Calculated properties

Crystal, Symmetry, System, experimental value, Method, Remark, Result
TiAu2, Cmcm, -, -, PBEsol+DMFT, -, calculated band gap 0.0 eV
Ga2Au2Ba, P4/nmm, -, -, WC, -, volume 22 Å³/atom
SrCoPdGa, Pmm2, 1 + 1 superlattice, -, MACE-MPA-0 (machine-learned potential), -, formation energy -0.4 eV/atom
tetragonal BiOBr, -, -, "formation enthalpy = -297 kJ/mol, or -1.03 eV/atom", r2SCAN+D3(BJ), -, formation energy -1.4 eV/atom
ordered Ba0.5Ca0.5Se0.25S0.25Te0.5, P-1, "m/n superlattice, m = 2, n = 2", -, r2SCAN, -, volume 34 Å³/atom
ordered Ba0.5Sr0.5Mg0.5Zn0.5Si, Pmm2, "m/n superlattice, m = 1, n = 1", -, r2SCAN+rVV10, doubtful: it includes the strain energy of another functional's geometry, formation energy -0.4 eV/atom
antiperovskite Ba3SnO, Pm-3m, -, -, MACE-MPA-0 (machine-learned potential), -, formation energy -1.4 eV/atom
Ag4Pd, Immm, -, -, M11-L, -, density of states within about 0.4 eV of the Fermi level 0.262 states/eV per atom
AgRu4MoNbTi, P4/mmm, "m/n superlattice, m = 1, n = 1", -, r2SCAN, -, formation energy -0.1 eV/atom
ordered AgAl0.5Ga0.5S2, P2221, "m/n superlattice, m = 2, n = 2", -, r2SCAN, -, mean electron effective mass 0.22 m_e
AuPd4, Immm, -, -, HSE06, -, calculated band gap 0.0 eV
Y2CS, R3m, -, -, PET-OMat-S+D3(BJ) (machine-learned potential), -, bulk modulus 107 GPa
Y2CSe, R3m, -, -, PBEsol, doubtful: the gap is so narrow that the bands may be inverted, hole mass (harmonic mean over directions) 0.536 m_e
Sc2AsBi, R-3m, -, -, r2SCAN+rVV10, -, density of states within about 0.4 eV of the Fermi level 0.223 states/eV per atom
CoPt2W, Cmcm, -, -, PBEsol+DMFT, -, calculated band gap 0.0 eV
Cu2PdPtCo2, P-4m2, -, -, PBEsol, -, formation energy 0.6 eV/atom